Computed values

amorphous InGaZnO<sub>4</sub> cooled from the melt at 270 K/ps, Zn atom (bonded to 4 O at 1.91 to 2.13 Å), no defects, quench #8 / LAK on r2SCAN geometries (remark: such values missed their lab check; a learned potential made the glass; the sign means little, as η is near 1) / C_Q(⁶⁷Zn): 26.0 MHz